First-principles data

| compound | space group | functional | calculated band gap [eV] |
|---|---|---|---|
| ZnCd5Te6 | P31m | HISS+SOC | 1.64 |